Computed values

With DFT-LDA, we obtain for the (101) surface of LaSc2In3 (P4/mmm) (10.3 Å film) an electronic density of states near the Fermi level (within about 0.2 eV) of 0.970 states/eV per atom.
With vdW-DF3-opt2, we obtain for Ni3In4 (No. 12) an electronic density of states near the Fermi level (within about 0.2 eV) of 0.533 states/eV per atom.
Calculations on a slab model of the (11-20) surface of YScAu2Ga2 (t ≈ 9 Å, outermost Au atoms replaced with Ag) with GGA-PBEsol yield an electronic density of states near the Fermi level (within about 0.2 eV) of 0.595 states/eV per atom.
Calculations on a (110) film of ZrRhCuIn (about 9 Å thick, with Au for the outermost Cu) with vdW-DF3-opt2 yield an electronic density of states near the Fermi level (within about 0.2 eV) of 0.721 states/eV per atom.
Calculations on the IrCo2Ga (1 1 0) surface (No. 216) (film thickness 6.2 Å) with r2SCAN+rVV10 yield an electronic density of states near the Fermi level (within about 0.2 eV) of 0.589 states/eV per atom, a spin polarization near the Fermi level of -51.96 % and a maximum local spin moment of 2.306 Bohr magnetons.
Calculations on the ThCd2 (11-20) surface (No. 191) (film thickness 10.0 Å) with HSE (remark: doubtful) yield an electronic density of states near the Fermi level (within about 0.2 eV) of 0.701 states/eV per atom.
With HSE, we obtain for the BaPd2GeAs (1 0 0) surface (No. 139) (film thickness 6.6 Å) (remark: doubtful) an electronic density of states near the Fermi level (within about 0.2 eV) of 0.373 states/eV per atom.
With r²SCAN, we obtain for the D022 niobium trialuminide (1 0 0) surface (No. 139) (film thickness 7.6 Å) an electronic density of states near the Fermi level (within about 0.2 eV) of 0.548 states/eV per atom.